anatase titanium dioxide, Cr substitutional on Ti, spin state with total moment 2 μB for defect charge +2 and 1 μB for defect charge +1 by DD-r2SCAN (remark: the same atoms are lower as another defect; the spin is unsure; such values missed their lab check) => effective vibrational energy ħΩ of the charge +2 state along the +2/+1 configuration coordinate 39 meV, lattice relaxation energy in charge state +1, starting from the relaxed structure of charge state +2 1.36 eV, mean number of phonons emitted (Huang–Rhys factor) on relaxing in charge state +1 from the charge +2 geometry 27, effective vibrational energy ħΩ of the charge +1 state along the +2/+1 configuration coordinate 46 meV, emission FWHM at 0 K for electron capture in charge state +2 0.61 eV
rhombohedral LaAlO3 (R-3c), Sc on Al's site, net spin 1 μB at charge +1 and 0 μB at charge 0 by DD-r2SCAN (remark: such values missed their lab check) => effective vibrational energy ħΩ of the charge +1 state along the +1/0 configuration coordinate 30 meV, lattice relaxation energy in charge state 0, starting from the relaxed structure of charge state +1 1.31 eV, mean number of phonons emitted (Huang–Rhys factor) on relaxing in charge state 0 from the charge +1 geometry 32, effective vibrational energy ħΩ of the charge 0 state along the +1/0 configuration coordinate 36 meV, emission FWHM at 0 K for electron capture in charge state +1 0.60 eV